First-principles data

- amorphous InGaZnO4, O atom (bonded to 1 In, 1 Ga and 1 Zn; 3.32 Å from the defect) at an O vacancy (charge +2; the missing O was bonded to 2 Ga and 1 Zn; nearest metals Ga at 2.1 Å, Zn at 2.2 Å, Ga at 2.6 Å, Zn at 3.0 Å and In at 3.2 Å): r2SCAN (remark: not checked against measurements; a learned potential made the glass; without the cell's charged background, about 0.2 eV higher per unit of positive charge; with the core hole its sign may differ) initial-state O 1s binding-energy shift (relative to its element's mean in the defect-free film) -0.13 eV, initial-state O 1s binding-energy shift (relative to the same atom without the defect) -0.02 eV